First-principles data

Compound; Space group; Case; Method; Remark; Result
Ti6CuAlGa; P-6; -; PET-MAD-S 1.6 (machine-learned potential); -; "transverse sound velocity vt of the polycrystalline aggregate 3.395 km/s; Debye temperature derived from elastic moduli 444.3 K"
orthorhombic YCoGe2(1 0 0) surface; Cmcm, no. 63; 10.2 Å film; r²SCAN+rVV10; -; electron work function 4.3 eV
VMo8; I4/mmm; neutral V-on-Mo antisite (next to 8 Mo), 27-atom cell; DFT (PBEsol); -; DOS within ~0.4 eV of EF 0.620 states/eV per atom
tetragonal BaAg3Sn; I4mm, no. 107; -; HSE06 hybrid DFT; -; DOS within ~0.2 eV of EF 0.319 states/eV per atom
tetragonal LaPtGa3; I4mm, no. 107; -; rev-vdW-DF2; -; DOS within ~0.2 eV of EF 0.445 states/eV per atom
MgSn2HgSe4; P2/m; neutral Mg-on-Sn antisite (site 1 of 2), 32-atom cell, from the pure elements; r2SCAN meta-GGA; -; energy of formation -2.0 eV
orthorhombic SrPbZr2Se6; Pmn21, no. 31; -; r2SCAN meta-GGA; -; electron band mass 0.65 m_e
orthorhombic Mo3ReS6Te2; Pmm2, no. 25; neutral point defect Te_S (site 3 of 3), 24-atom cell; rVV10; -; DOS within ~0.4 eV of EF 0.261 states/eV per atom
rhombohedral BaIrNiZn(11-20) surface; R3m, no. 160; 8.5 Å film; r2SCAN meta-GGA; -; "mean NN distance 2.557 Å; geometric slab thickness excluding atomic radii 7.186 Å; smallest interatomic separation 2.344 Å"
TiNb2Cu; P4mm; (110) surface, 4.6 Å film; r²SCAN+rVV10; -; DOS within ~0.2 eV of EF 1.028 states/eV per atom
Ag8Al3; C2/m; neutral Al vacancy (next to 12 Ag), 33-atom cell, Al-rich; DFT-LDA; doubtful: it includes the strain energy of another functional's geometry; energy of formation 1.4 eV
trigonal TiMo2Se6; P3m1, no. 156; point defect Te_Se (site 6 of 6), 1 in 24; GFN1-xTB (tight binding); doubtful: it relaxed to a cell whose proportions differ from the given one's by over 8%; DOS within ~0.4 eV of EF 0.470 states/eV per atom
monoclinic In3BAs2Sb2(0 1 0) surface; Cm, no. 8; 4.2 Å film; HSE06 hybrid DFT; -; calculated minimum vertical band gap 2.057 eV
tetragonal Fe2Ge(0 0 1) surface; I4/mmm, no. 139; 11.6 Å film; r2SCAN meta-GGA; -; total magnetic moment per atom 1.8 μB/atom
Mg2LaZn2; I4/mmm; -; HSE06 hybrid DFT; -; DOS within ~0.2 eV of EF 0.657 states/eV per atom
tetragonal Ca2ScPd3; P4/mmm, no. 123; -; BEEF-vdW; -; DOS within ~0.2 eV of EF 0.587 states/eV per atom
tetragonal Mg2WRh3; P4/mmm, no. 123; -; vdW-DF3-opt1; -; DOS within ~0.4 eV of EF 0.619 states/eV per atom
hexagonal CaCu2Si; P63/mmc, no. 194; point defect Pt_Cu, 1 in 16; r2SCAN meta-GGA; -; DOS within ~0.4 eV of EF 0.330 states/eV per atom
tetragonal LaOs2GaCuC; P4mm, no. 99; -; DFT (PBEsol); -; "DOS within ~0.4 eV of EF 0.458 states/eV per atom; formation energy referenced to the P4/mmm phases of LaOs2Ga2C and LaOs2Cu2C -73.24 meV/atom"
trigonal GaAl3AsSb3(11-20) surface; P3m1, no. 156; 4.3 Å film; DFT-LDA; -; calculated minimum vertical band gap 1.667 eV
trigonal NiSiP2; P3m1, no. 156; point defect Ge_Si, 1 in 9; r2SCAN meta-GGA; -; DOS within ~0.4 eV of EF 0.358 states/eV per atom
MgGeN2; I-42d; S substituting for N, 1 in 20; WC; doubtful: it includes the strain energy of another functional's geometry; substitutional energy 2.5 eV
rhombohedral Ti2PS2; R-3m, no. 166; point defect Hf_Ti, 1 in 14; TM; -; DOS within ~0.4 eV of EF 0.428 states/eV per atom
monoclinic Cu2HfSSe2(0 0 1) surface; C2/m, no. 12; 19.9 Å film; BEEF-vdW; -; valence band maximum below the vacuum level 4.8 eV